Calculated properties

SnZnS2 (R3m), +2.4% biaxial strain in the (0001) plane; rev-vdW-DF2; strain energy: 8.510 meV per atom